DFT results

Hg2SeTe [Pmn21], (100) face, 13.4 Å film by HSE12s -> calculated bandgap 1.0 eV